rev-vdW-DF2//r²SCAN+rVV10 run on CO2 adsorption on the bare alpha-quartz SiO2(0001) slab capped by siloxane bridges, non-dissociative adsorption, θ = 0.70 nm⁻² (remark: not checked against measurements) finished: energy of adsorption, negative when adsorption is favorable = -0.17 eV
ωB97M-V//r²SCAN+rVV10 run on SiCl3 adsorbed on the hydroxylated α-Al2O3 (0001) surface (15.3 bridging OH nm⁻²), non-dissociative adsorption, θ = 0.73 nm⁻² (remark: not checked against measurements; a bond of the surface opens) finished: energy of adsorption, negative when adsorption is favorable = -1.02 eV
RPA+rSE@PBEsol//r²SCAN+rVV10 run on pyridine adsorbed on Si(100)-(2×1), with one Cl on each dimer atom, coverage 0.85 per nm², intact (remark: not checked against measurements) finished: energy of adsorption, negative when adsorption is favorable = -0.29 eV
ωB97M-V//r²SCAN+rVV10 run on WF6 adsorbed on amorphous HfO2 with 6.7 OH per nm², coverage 0.84 per nm², intact (remark: not checked against measurements; partly dissociated, with a bond stretched by over 18%; one small patch, and a learned potential made the glass; a bond of the surface opens) finished: energy of adsorption, negative when adsorption is favorable = -1.96 eV
RPBE//rev-vdW-DF2 run on Mo(CH2CHCH2)Cp(CO)2 adsorbed on Mo(110) precovered with 2.9 CH2CHCH2 per nm², 1.75 nm² surface supercell (remark: the same calculation in rev-vdW-DF2 missed its lab check on clean surfaces; the layer rearranges into a higher form than its reference, and a lower one may exist; an adsorbed state may be short-lived; the search may have missed a lower arrangement of the layer) finished: Ead (negative = bound) = 0.99 eV
rev-vdW-DF2 run on O3 adsorbed on the (0001) face of ruthenium with an existing adlayer of 1.9 EtCp/nm², 1.59 nm² surface supercell (remark: this method missed its lab check on clean surfaces; includes a transfer of charge that depends on the cell, and is probably overstated; an adsorbed state may be short-lived; only a state on top of the layer, and a chemisorbed one may have been missed; it may split as it lands) finished: Ead (negative = bound) = -1.10 eV